First-principles data

| Compound | Symmetry | Case | Theory | Remark | Net spin moment of the cell [μB] | Largest spin moment on one atom [μB] |
|---|---|---|---|---|---|---|
| rock-salt NaCl | Fm-3m | Se substituting for Cl, 1 in 16 | r²SCAN | - | 0.998 | 0.486 |
| TaLiO3 | Cmcm, no. 63 | F_O (next to 2 Li and 1 Ta), 16.7% F | GGA-PBE | doubtful | 0.214 | 0.081 |
| In2GaAs3 | Cm | neutral In vacancy, 30-atom cell | PBE+D3(BJ) | - | 1.076 | 0.410 |
| cubic Sc2O3 | - | V_Sc× (site 1 of 2), 40-atom cell | GGA-PBEsol | - | 3 | 0.425 |
| Ruddlesden–Popper Sr3Ti2O7 | I4/mmm | neutral Ti vacancy, 24-atom cell | PBEsol+U | - | 4 | 0.725 |
| Zn3CoO4 | Pm, no. 6 | Al_Zn (site 3 of 3), 1 in 12 | GGA-PBE | - | 0.000 | 2.418 |
| ordered W0.75Mo0.25O3 | P4mm, no. 99 | vanadium incorporated on the W sublattice (site 3 of 3), 1 in 6 | GGA-PBE | doubtful | 0.000 | 0.000 |
| SnRbCsI6 | F-43m, no. 216 | Nb_Sn, 1 in 4 | BLYP | doubtful: the moment doesn't fit the electron count, so bands are partly filled on this k-mesh | 0.748 | 0.394 |
| rutile HfO2 | - | V_Hf×, 24-atom cell | GGA-PBE | - | 3.998 | 0.577 |
| 2H-AlP | - | P_i×, 36-atom cell | GGA-PBEsol | doubtful | 0.500 | 0.063 |
| Ti3WO8 | Cmmm, no. 65 | Bi_Ti (site 1 of 2), 1 in 6 | HSE | - | 3 | 0.527 |
| cuprite (Cu2O) | - | O_i×, 24-atom cell | r²SCAN | - | 2 | 0.396 |
| Ga4TeSeS2 | P3m1, no. 156 | Sb_Te, 1 in 4 | PBE+D3(BJ) | doubtful: the moment doesn't fit the electron count, so bands are partly filled on this k-mesh | 0.556 | 0.099 |
| GeBiSbTe4 | - | As_Te (next to 3 Bi and 3 Sb) in a sheet, 25% As | HSE | doubtful | 0.124 | 0.027 |
| FeSr2H6 | Fm-3m, no. 225 | Fe_i×, 36-atom cell | GGA-PBEsol | doubtful: the moment doesn't fit the electron count, so bands are partly filled on this k-mesh | 3.407 | 1.805 |
| TiPbO3 | Cmm2, no. 35 | N_O (2-fold site), under -2.4% of biaxial strain in the (110) plane, 1 in 24 | r²SCAN | - | 1 | 0.566 |
| alpha-BeI2 | - | B_Be, 25% B | HSE | doubtful | 0.250 | 0.068 |
| rhombohedral NaAsF6 | - | Mo_As, 1 in 4 | WC | - | 0.999 | 0.781 |
| TiSiO4 | C2, no. 5 | F_O (site 4 of 5), 12.5% F | GGA-PBE | - | 1 | 0.335 |
| ScZnInO4 | R3m | Au substituting for Zn, 1 in 4 | GGA-PBEsol | - | 1 | 0.301 |
| beryllium dibromide | C2/c, No. 15 | Ag on the Be site, site fraction 1/10 | PBE+D3(BJ) | - | 1 | 0.250 |
| ordered HgS0.8Te0.2 | I-4m2, no. 119 | Bi_Te, 1 in 5 | GGA-PBEsol | doubtful: the moment doesn't fit the electron count, so bands are partly filled on this k-mesh | 0.751 | 0.123 |
| AlGaIn2O6 | Cm, no. 8 | Cd_In (4-fold site), 1 in 6 | GGA-PBEsol | - | 1 | 0.183 |
| GeSb2Se2Te2 | R3m, no. 160 | Mn_Sb (next to 6 Se), 1 in 8 | DFT-LDA | doubtful: the moment doesn't fit the electron count, so bands are partly filled on this k-mesh | 4.595 | 4.483 |